Computed values

Formula; Case; Method; Remark; Arrhenius activation energy of the defect diffusivity (q = +1, 100–400 °C) [eV]; log D_0 (base 10, D_0 in cm²/s) from the Arrhenius relation D = D_0 exp(-E_a/kT), q = +1, 100 to 400 °C
interstitial hydrogen in amorphous indium tin zinc oxide (In:Sn:Zn = 1:1:1); structure 4, 150 atoms per cell; HISS + transition-state theory with r2SCAN prefactors; "a learned potential made the glass; the activation energy is too high, to judge by measurements on In-Ga-Zn oxides"; 1.37; -1.2
interstitial hydrogen in amorphous indium gallium magnesium oxide (In:Ga:Mg = 1:1:1); structure 2, 154 atoms per cell; HISS + transition-state theory with r2SCAN prefactors; "a learned potential made the glass; the activation energy is too high, to judge by measurements on In-Ga-Zn oxides"; 1.04; -2.1